{"compound": "Ce₂ZrSe₅", "space_group": "Pnma", "method": "r²SCAN", "mean Bader charge (Ce) [e]": 1.81, "mean Bader charge (Zr) [e]": 2.03, "mean Bader charge (Se) [e]": -1.13}
{"compound": "ZrMoSi", "space_group": "Pnma", "method": "r²SCAN", "mean Bader charge (Zr) [e]": 1.44, "mean Bader charge (Mo) [e]": -0.16, "mean Bader charge (Si) [e]": -1.28}
{"compound": "C₆H₁₀N₁₈O₄", "space_group": "P2₁/c", "method": "r²SCAN+rVV10", "mean Bader charge (C) [e]": 1.00, "mean Bader charge (H) [e]": 0.49, "mean Bader charge (O) [e]": -0.47, "mean Bader charge (N) [e]": -0.50}
{"compound": "PbO₂", "space_group": "I4/m", "method": "r²SCAN", "mean Bader charge (Pb) [e]": 2.15, "mean Bader charge (O) [e]": -1.07}